{"compound": "amorphous SiO₂ surface with OSiMe3 and OH coverages of 2.1 and 2.1 nm⁻², respectively", "system": "etch step (*O)3Si(OSi(CH3)3) + HF(g) + HF(g) → (*O)3SiF + HF(g) + Si(CH3)3(OH)(g) (HF replacing OSi(CH3)3, with a second HF as the proton's relay), at the Si atom initially coordinated to four O atoms at 1.59, 1.61, 1.65 and 1.65 Å, breaking the 1.59 Å bond, 1.45 nm² supercell", "method": "transition-state theory on HSE06-D3(BJ)//r²SCAN+rVV10 with a ωB97M-V cluster correction", "remark": "r2SCAN+rVV10 missed its lab check on barriers; one patch of a glass that a learned potential made; one site of one small amorphous model; the products lie above the transition state", "log10 of the rate constant of crossing the barrier in s⁻¹ (from the adsorbed state, 25 °C)": -4.8, "log10 of the rate constant of crossing the barrier in s⁻¹ (from the adsorbed state, 250 °C)": 2.2, "log10 of the rate constant of crossing the barrier in s⁻¹ (from the adsorbed state, 600 °C)": 5.9}
{"compound": "(2×1) Ge(100) with Br on every dimer atom, one each", "system": "etch step (*Ge)GeBr3 + F(g) → *Ge• + GeBr3F(g) (F• breaking the last Ge-Ge back bond; once the site has reacted with 2 Br2), in-plane supercell area: 1.28 nm2", "method": "transition-state theory on RPBE//r²SCAN+rVV10", "remark": "r2SCAN+rVV10 missed its lab check on barriers; includes the strain of a crowded layer; semilocal DFT tends to lower or remove radicals' barriers", "log10 of the rate constant of crossing the barrier in s⁻¹ (from the adsorbed state, 25 °C)": 10.9, "log10 of the rate constant of crossing the barrier in s⁻¹ (from the adsorbed state, 250 °C)": 11.5, "log10 of the rate constant of crossing the barrier in s⁻¹ (from the adsorbed state, 600 °C)": 11.8}
{"compound": "(2×1) dimer reconstruction of silicon (100) bearing one chemisorbed hydrogen atom on each dimer atom", "system": "reaction Si-H* + GaEt3 → Si-Et* + GaHEt2 (ligand's swap with surface hydrogen), computational cell spanning 1.18 nm^2", "method": "transition-state theory on rev-vdW-DF2//r²SCAN+rVV10", "remark": "not checked against measurements", "log10 of the rate constant of crossing the barrier in s⁻¹ (from the adsorbed state, 100 °C)": -3.0, "log10 of the rate constant of crossing the barrier in s⁻¹ (from the adsorbed state, 200 °C)": 0.0, "log10 of the rate constant of crossing the barrier in s⁻¹ (from the adsorbed state, 300 °C)": 2.0, "log10 of the rate constant of crossing the barrier in s⁻¹ (from the adsorbed state, 400 °C)": 3.4}
{"compound": "amorphous Si3N4 with 4.3 NH2 and 4.3 NH per nm²", "system": "etch step (*N)Si(OH)3 + H2O(g) + H2O(g) → *NH + H2O(g) + Si(OH)4(g) (H2O breaking the last Si-N back bond, with a second H2O as the proton's relay; once the site has reacted with 2 H2O), at the Si that starts bonded to O at 1.62, O at 1.64, O at 1.64 and N at 1.75 Å, whose 1.75 Å bond breaks, 1.16 nm² cell", "method": "transition-state theory on r²SCAN+rVV10", "remark": "this method missed its lab check on barriers; a higher saddle may lie on the way; a lower path may exist; its edge-sharing tetrahedra may be unusually reactive; one patch of a glass that a learned potential made; one site of one small amorphous model; the surface is metastable, as it has a lower form", "log10 of the rate constant of crossing the barrier in s⁻¹ (from the adsorbed state, 25 °C)": -25.2, "log10 of the rate constant of crossing the barrier in s⁻¹ (from the adsorbed state, 250 °C)": -9.7, "log10 of the rate constant of crossing the barrier in s⁻¹ (from the adsorbed state, 600 °C)": -1.6}